gas-phase dissociative ionization e⁻ + PH2(NEt2) → PH2⁺ + NEt2 + 2 e⁻
functional: CCSD(T)//ωB97X-D3(BJ)
remark: not checked against measurements
thermodynamic threshold energy at 0 K: 12.54 eV

the gas-phase dissociative ionization e⁻ + AsH2 → AsH + H⁺ + 2 e⁻
functional: ωB97M-V//ωB97X-D3(BJ)
remark: not checked against measurements
thermodynamic threshold energy at 0 K: 16.39 eV

gas-phase dissociative electron attachment e⁻ + SiMe3(iPr) → SiMe3⁻ + iPr
functional: B2GP-PLYP-D3(BJ)//ωB97X-D3(BJ)
remark: not checked against measurements
thermodynamic threshold energy at 0 K: 2.77 eV

gas-phase dissociative electron attachment e⁻ + IrCp(PMe3) → Ir(PMe3) + Cp⁻
functional: PBE0-D3(BJ)//ωB97X-D3(BJ)
remark: not checked against measurements
thermodynamic threshold energy at 0 K: 1.45 eV

gas-phase ion-pair formation e⁻ + MgH(iPr) → Mg(iPr)⁺ + H⁻ + e⁻
functional: B2GP-PLYP-D3(BJ)//ωB97X-D3(BJ)
remark: not checked against measurements
thermodynamic threshold energy at 0 K: 8.52 eV

gas-phase dissociative electron attachment e⁻ + HfF4(NCMe) → HfF3(NCMe)⁻ + F, NCMe: acetonitrile
functional: PBE0-D3(BJ)//ωB97X-D3(BJ)
remark: not checked against measurements
thermodynamic threshold energy at 0 K: 5.16 eV

gas-phase ion-pair process e⁻ + Rh(NH2)(OAc)2 → Rh(NH2)(OAc)⁺ + OAc⁻ + e⁻
functional: B2GP-PLYP-D3(BJ)//ωB97X-D3(BJ)
remark: not checked against measurements
thermodynamic threshold energy at 0 K: 8.18 eV

the gas-phase dissociative electron attachment e⁻ + TaCl2(OMe) → TaCl(OMe) + Cl⁻
functional: CCSD(T)//ωB97X-D3(BJ)
remark: not checked against measurements; a ground state's spin is unsure
thermodynamic threshold energy at 0 K: 1.16 eV

gas-phase dissociative ionization e⁻ + Hf(CF3)(OMe)3 → Hf(OMe)3 + CF3⁺ + 2 e⁻
functional: PBE0-D3(BJ)//ωB97X-D3(BJ)
remark: not checked against measurements
thermodynamic threshold energy at 0 K: 12.42 eV

F⁺ fragment ion production via e⁻ + RuF2Cl → RuFCl + F⁺ + 2e⁻ in the gas phase
functional: ωB97M-V//ωB97X-D3(BJ)
remark: not checked against measurements
thermodynamic threshold energy at 0 K: 20.79 eV

gas-phase electron-impact dissociative ionization e + Mn(CO)2 → Mn(CO)⁺ + CO + 2e
functional: r²SCAN-D4//ωB97X-D3(BJ)
remark: not checked against measurements
thermodynamic threshold energy at 0 K: 8.51 eV

OsCl(g) + e⁻ → Os⁻(g) + Cl(g)
functional: ωB97M-V//ωB97X-D3(BJ)
remark: not checked against measurements; includes a large, rough spin-orbit shift
thermodynamic threshold energy at 0 K: 2.78 eV

MoF2Cl⁺ + Cl + 2e⁻ channel in electron ionization of gaseous MoF2Cl2
functional: r²SCAN-D4//ωB97X-D3(BJ)
remark: not checked against measurements
thermodynamic threshold energy at 0 K: 12.62 eV

the gas-phase dissociative ionization e⁻ + YCl2(OEt) → YCl2 + OEt⁺ (rearranged) + 2 e⁻
functional: PBE0-D3(BJ)//ωB97X-D3(BJ)
remark: not checked against measurements
thermodynamic threshold energy at 0 K: 11.23 eV

gas-phase dissociative ionization e⁻ + SiMe3(NCO) → SiMe2(NCO)⁺ + CH3 + 2 e⁻
functional: r²SCAN-D4//ωB97X-D3(BJ)
remark: not checked against measurements
thermodynamic threshold energy at 0 K: 10.26 eV

gas-phase dissociative ionization e⁻ + AlH3(SMe2) → AlH2(SMe2)⁺ + H + 2 e⁻
functional: PBE0-D3(BJ)//ωB97X-D3(BJ)
remark: not checked against measurements
thermodynamic threshold energy at 0 K: 9.04 eV

the gas-phase dissociative ionization e⁻ + TiCpCl → TiCl + Cp⁺ + 2 e⁻
functional: CCSD(T)//ωB97X-D3(BJ)
remark: not checked against measurements
thermodynamic threshold energy at 0 K: 13.28 eV

gas-phase electron-impact dissociative ionization e + Ni(CO)3(N2) → Ni(CO)3⁺ + N2 + 2e
functional: r²SCAN-D4//ωB97X-D3(BJ)
remark: not checked against measurements; the double hybrid and the other functionals disagree
thermodynamic threshold energy at 0 K: 9.13 eV

the gas-phase ion-pair formation e⁻ + SiFBr2I → SiFBrI⁺ + Br⁻ + e⁻
functional: ωB97M-V//ωB97X-D3(BJ)
remark: not checked against measurements
thermodynamic threshold energy at 0 K: 8.28 eV

the gas-phase dissociative ionization e⁻ + Ta(NtBu)H → TaH⁺ + NtBu + 2 e⁻
functional: r²SCAN-D4//ωB97X-D3(BJ)
remark: not checked against measurements; a ground state's spin is unsure; lacks the spin-orbit correction
thermodynamic threshold energy at 0 K: 13.24 eV

process e⁻ + Li(OH) → Li⁻ + OH (DEA, gas phase)
functional: PBE0-D3(BJ)//ωB97X-D3(BJ)
remark: not checked against measurements
thermodynamic threshold energy at 0 K: 3.61 eV

Fe(CO)2⁺ + Br + 2e⁻ channel in electron ionization of gaseous FeBr(CO)2
functional: CCSD(T)//ωB97X-D3(BJ)
remark: not checked against measurements; a ground state's spin is unsure
thermodynamic threshold energy at 0 K: 10.09 eV

the gas-phase ion-pair formation e⁻ + NBr2 → NBr⁺ + Br⁻ + e⁻
functional: CCSD(T)//ωB97X-D3(BJ)
remark: not checked against measurements
thermodynamic threshold energy at 0 K: 8.61 eV

the gas-phase dissociative ionization e⁻ + Ru(CO)2(PH3) → Ru(CO)2⁺ + PH3 + 2 e⁻
functional: r²SCAN-D4//ωB97X-D3(BJ)
remark: not checked against measurements
thermodynamic threshold energy at 0 K: 9.04 eV

the gas-phase dissociative ionization e⁻ + CrO2H2 → Cr(O)H2 + O⁺ + 2 e⁻
functional: CCSD(T)//ωB97X-D3(BJ)
remark: not checked against measurements; some of this molecule's thresholds have a large triples correction; spin-contaminated
thermodynamic threshold energy at 0 K: 18.87 eV

the gas-phase dissociative electron attachment e⁻ + MoO2(NH2)2 → MoO2(NH2)⁻ + NH2
functional: ωB97M-V//ωB97X-D3(BJ)
remark: not checked against measurements
thermodynamic threshold energy at 0 K: 2.01 eV

dissociative ionization of gaseous Co(SiH3) by electron impact yielding Co⁺ + SiH3 + 2 e⁻
functional: ωB97M-V//ωB97X-D3(BJ)
remark: not checked against measurements
thermodynamic threshold energy at 0 K: 9.92 eV

gas-phase electron-impact dissociative ionization e + BBr3(CO) → BBr3⁺ + CO + 2e
functional: r²SCAN-D4//ωB97X-D3(BJ)
remark: not checked against measurements
thermodynamic threshold energy at 0 K: 10.40 eV

the gas-phase ion-pair formation e⁻ + Me2S → CH3SCH2⁺ + H⁻ + e⁻, parent molecule: dimethyl sulfide
functional: r²SCAN-D4//ωB97X-D3(BJ)
remark: not checked against measurements
thermodynamic threshold energy at 0 K: 10.18 eV

the gas-phase dissociative ionization e⁻ + Ir(CO)(N2) → Ir(N2)⁺ + CO + 2 e⁻
functional: PBE0-D3(BJ)//ωB97X-D3(BJ)
remark: not checked against measurements
thermodynamic threshold energy at 0 K: 11.28 eV

the gas-phase dissociative ionization e⁻ + SnH2(NMe2) → SnH(NMe2) + H⁺ + 2 e⁻
functional: B2GP-PLYP-D3(BJ)//ωB97X-D3(BJ)
remark: not checked against measurements
thermodynamic threshold energy at 0 K: 14.92 eV

dissociative attachment process e + IrOBr3 → O⁻ + IrBr3 in the gas phase
functional: B2GP-PLYP-D3(BJ)//ωB97X-D3(BJ)
remark: not checked against measurements
thermodynamic threshold energy at 0 K: 3.06 eV